DFT results

At the rev-vdW-DF2 level, the band of the Si-O stretch of OH bonded to Si (the higher in wavenumber of 2 such; one mode per cell) at the reacting site after the step Mg-O-H* + Hf(NMe2)4 → Mg-O-Hf(NMe2)3* + HNMe2 (earlier: MgCp2 binds at O-H and loses Cp as CpH, then H2O replaces the grafted group's Cp with OH, releasing CpH) on α-cristobalite SiO2(101) with 4.9 single silanols per nm² (1.6 nm² cell) (remark: the product may have lower forms) shows a mean internuclear distance r of the bonds taking part in the stretch of 1.619 Å.

According to rev-vdW-DF2, the band of the Si-N stretch of NH2 bonded to Si (the higher in wavenumber of 2 such; 2 modes per cell) at the reacting site after the step N-H* + Hf(NEtMe)4 → N-Hf(NEtMe)3* + HNEtMe on (0001)-oriented β-Si₃N₄ with 6.0 NH₂ and 6.0 NH surface species per nm² (cell area 1.5 nm²) (remark: the product may have lower forms) has a mean internuclear distance r of the bonds taking part in the stretch of 1.729 Å.

According to DFT-PBEsol, the band of the Hf-O stretch of OH bonded to Hf (one mode per cell) at the reacting site before the step O-H* + O-Hf(OH)3* → (O)2Hf(OH)2* + H2O (earlier: HfCl4 binds at O-H and loses Cl as HCl, then H2O replaces the grafted group's Cl with OH, releasing HCl (three times)) on hydroxylated (1̄11) face of monoclinic-phase HfO₂ with singly coordinated OH at 2.3 nm⁻² and bridging OH at 2.3 nm⁻² (cell area 1.3 nm²) has a mean internuclear distance r of the bonds taking part in the stretch of 1.918 Å.

At the r2SCAN+rVV10 level, the band of the antisymmetric Ru-C stretch of CH bonded to two C and Ru (mixed with the skeletal bend at CH bonded to two C and Ru; 2 modes per cell) at the reacting site after the step RuCp2 → C10H9Ru* + H* (RuCp2 dissociates at a C-H bond of a ring) on bare Ru(0001) (1.0 nm² cell) (remark: the product may have lower forms) shows a mean internuclear distance r of the bonds taking part in the stretch of 2.181 Å, a bond-parallel Cartesian force constant k∥ between the two bonded atoms of 6.0 eV/Å² and a contribution of the assigned motion to the band of 58 %.

According to r2SCAN+rVV10, the band of the Si-H stretch of SiH bonded to three Si (one mode per cell) at the reacting site before the step Br* + H* → HBr(g) (at the two atoms of one dimer (Si-Br and Si-H)) on slab of Si(001) with an otherwise unterminated 2×1 surface (cell area 2.4 nm²) has a mean internuclear distance r of the bonds taking part in the stretch of 1.489 Å and a bond-parallel Cartesian force constant k∥ between the two bonded atoms of 16.4 eV/Å².

According to r2SCAN+rVV10, the band of the symmetric Mo-C stretch of CH bonded to two C and two Mo (mixed with the skeletal bend at CH bonded to two C and two Mo; Mo-C stretch of CH bonded to two C and Mo; one mode per cell) at the reacting site before the step C5H5* + H* → CpH (earlier: CpH dissociates at a bond to H) on clean (110) surface of molybdenum (cell area 1.1 nm²) has a mean internuclear distance r of the bonds taking part in the stretch of 2.376 Å, a bond-parallel Cartesian force constant k∥ between the two bonded atoms of 2.5 eV/Å² and a contribution of the assigned motion to the band of 31 %.